{"compound": "GaTi3N2", "space_group": "P6_3/mmc", "system": "(10-10)-oriented surface", "method": "r2SCAN meta-GGA", "work function φ [eV]": 3.57}
{"compound": "TiTa8", "space_group": "I4/mmm", "system": "(210)-oriented surface", "method": "DFT (PBEsol)", "work function φ [eV]": 4.10}
{"compound": "HfNb2C2", "space_group": "R-3m", "system": "(01-18)-oriented surface", "method": "r2SCAN meta-GGA", "work function φ [eV]": 3.59}
{"compound": "ScCoC2", "space_group": "P4/nmm", "system": "(001)-oriented surface, no spin", "method": "r2SCAN meta-GGA", "work function φ [eV]": 3.47}
{"compound": "Mo3N2", "space_group": "R-3m", "system": "(01-12)-oriented surface", "method": "r2SCAN+rVV10", "work function φ [eV]": 4.43}
{"compound": "VCrIr2", "space_group": "P4/mmm", "system": "(221) surface", "method": "r2SCAN meta-GGA", "work function φ [eV]": 4.55}
{"compound": "Rh2AuSn4", "space_group": "R-3m", "system": "(0001) surface", "method": "r2SCAN meta-GGA", "work function φ [eV]": 4.10}
{"compound": "Mn11Sb8", "space_group": "Pnma", "system": "(001) surface", "method": "r2SCAN meta-GGA", "work function φ [eV]": 4.32}
{"compound": "cubic Laves phase ZrCo2", "system": "(210)-oriented surface", "method": "r2SCAN meta-GGA", "work function φ [eV]": 3.83}
{"compound": "Hf2Pt3", "space_group": "I4/mmm", "system": "(116)-oriented surface", "method": "r2SCAN+rVV10", "work function φ [eV]": 3.90}
{"compound": "Zr3PbC", "space_group": "Pnma", "system": "(100) surface", "method": "r2SCAN meta-GGA", "work function φ [eV]": 3.02}
{"compound": "Ni3Ir2", "space_group": "C2/m", "system": "(112)-oriented surface", "method": "r2SCAN meta-GGA", "work function φ [eV]": 5.23}
{"compound": "Ba3Pt2Zn", "space_group": "Pnma", "system": "(101) surface", "method": "r2SCAN meta-GGA", "work function φ [eV]": 2.28}
{"compound": "ordered Nb3In0.5Al0.5", "space_group": "Pm-3", "system": "(221)-oriented surface", "method": "r2SCAN meta-GGA", "work function φ [eV]": 3.93}
{"compound": "ZnSc4N3", "space_group": "P6_3/mmc", "system": "(10-12)-oriented surface", "method": "r2SCAN meta-GGA", "work function φ [eV]": 3.03}
{"compound": "HfTi4N4", "space_group": "I4/m", "system": "(310)-oriented surface", "method": "r2SCAN meta-GGA", "work function φ [eV]": 3.02}
{"compound": "Ti3ON", "space_group": "Imm2", "system": "(010) surface", "method": "DFT-LDA", "work function φ [eV]": 3.39}
{"compound": "Zr2Ta3Ge4", "space_group": "Pnma", "system": "(110)-oriented surface", "method": "r2SCAN meta-GGA", "work function φ [eV]": 4.04}
{"compound": "SrMg9Ag3", "space_group": "C2/m", "system": "(001)-oriented surface", "method": "r2SCAN meta-GGA", "work function φ [eV]": 3.66}
{"compound": "Ca2Ni2Cu", "space_group": "Immm", "system": "(011) surface, no spin", "method": "r2SCAN meta-GGA", "work function φ [eV]": 2.79}
{"compound": "V8Cr", "space_group": "I4/mmm", "system": "(301) surface", "method": "r2SCAN meta-GGA", "work function φ [eV]": 4.81}
{"compound": "beta′-TaRu", "system": "(101)-oriented surface", "method": "r2SCAN meta-GGA", "work function φ [eV]": 4.49}
{"compound": "Hf3Zn3C", "space_group": "Fd-3m", "system": "(110) surface", "method": "r2SCAN meta-GGA", "work function φ [eV]": 3.59}
{"compound": "ThIrSi3", "space_group": "I4mm", "system": "(100) surface", "method": "r2SCAN meta-GGA", "work function φ [eV]": 4.03}